Pbcn-phase HfO$_{2}$ with Al and P substituting 9.38% and 9.38% of the cations, respectively, 0 GPa, Hf$_{26}$Al$_{3}$P$_{3}$O$_{64}$ quasirandom supercell, single configuration
functional: PBEsol
remark: not checked against measurements
energy relative to the m-phase: 99.4 meV per formula unit

Al,W co-doped antipolar orthorhombic Pbca ZrO$_{2}$ with 12.5% Al and 6.25% W on the cation sites, 0 GPa, Zr$_{26}$Al$_{4}$W$_{2}$O$_{64}$ quasirandom supercell, single configuration
functional: LDA
remark: not checked against measurements
energy relative to the m-phase: 72.5 meV per formula unit

charge-compensated Pr-doped tetragonal ZrO$_{2}$ (P42/nmc) with Pr on 18.8% of cation sites and vacancies on 4.69% of O sites, 0 GPa, Zr$_{26}$Pr$_{6}$O$_{61}$ quasirandom supercell, single configuration
functional: LDA
remark: the same calculation in r2SCAN+rVV10 missed its lab check; the tetragonal cell is distorted, and is tetragonal only on average; nearer to cubic than to tetragonal
energy relative to the m-phase: -111.6 meV per formula unit